First-principles data

Within PBEsol (partly with r2SCAN force constants) + T-matrix and Boltzmann transport, a K_{C} center in β-silicon carbide (charge state +3, free-carrier scattering neglected) (remark: the same calculation in r2SCAN missed its lab check on dopants that give free carriers; the defect's scattering is probably a little low; may not be converged in the phonon mesh; rough, as it's largely extrapolated to long waves; from a small supercell, whose images affect the defect strongly) is found to have a lattice thermal conductivity at 300 K (1e21 defects/cm³) of 63.2 W/(m K).